Computed values

Within HSE06, platinum-site zinc in PtAg3 intermetallic (Pm-3m) (substituted fraction x = 1/8) is found to have a density of states N(E) averaged over approximately EF ± 0.4 eV of 0.204 states/eV per atom.